Formula & Symmetry & Case & Functional & Remark & Result \\
\hline
Nb$_{2}$CaO$_{6}$ & C2/m, monoclinic & (010) surface, 5.7 Å film & HSE06 & - & average distance from each atom to its closest neighbor 1.882 angstrom; vertical distance between the film's topmost and bottommost nuclei 4.768 angstrom; shortest nearest-neighbor distance 1.742 angstrom \\
CoFeSi & Pnma, orthorhombic & (010) surface, 3.7 Å film & r2SCAN & doubtful: it includes the strain energy of another functional's geometry & specific surface energy 1.74 J/m2 \\
Al$_{2}$Zn$_{9}$Y$_{3}$ & C2/m, monoclinic & V$_{Zn}^{0}$ center (8-fold site), 28-atom cell, from the pure elements & PBEsol & - & formation energy E$_{f}$ 1.79 eV \\
CaAsP$_{2}$ & P$\bar{1}$, triclinic & - & HSE06 & - & calculated VBM–CBM gap 0.40 eV \\